Calculated properties

| Crystal | Symmetry | Case | Theory | Remark | Result |
|---|---|---|---|---|---|
| GaAlN2 | P3m1 | +2% biaxial strain in the (0001) plane, other dimensions held | HSE06@PBE | - | calculated energy gap 3.9 eV |
| ZrPtSi | No. 93 | under uniaxial strain of +1% in the [100] direction | PET-OMAD-S (machine-learned potential) | - | E(ε) − E(0) 0.234 meV/atom; applied uniaxial stress (σ > 0 for tension) 0.470 GPa |
| ScSi3 | No. 221 | - | PET-OMat-S (machine-learned potential) | - | bulk modulus 73 GPa |
| AlB2N3 | No. 38 | - | LDA | doubtful | orientationally averaged effective hole mass (harmonic average) 1.060 m₀ |
| ordered Hf0.5Ti0.5Se2 | No. 115 | - | PET-OMat-S (machine-learned potential) | - | formation energy -0.9 eV atom⁻¹ |
| rhombohedral BaTiO3 | - | - | MACE-MPA-0 (machine-learned potential) | - | lowest zone-centre optic mode frequency (negative when imaginary) 161.5 cm^-1 |
| Y2Sc3Al2N7 | No. 160 | - | PET-MAD-S 1.6+D3(BJ) (machine-learned potential) | - | formation energy -1.9 eV atom⁻¹ |
| Cu3F2Br4 | No. 139 | - | PET-MAD-S 1.6 (machine-learned potential) | without LO-TO splitting | highest phonon wavenumber at q = 0 (without LO–TO splitting) 568 cm^-1 |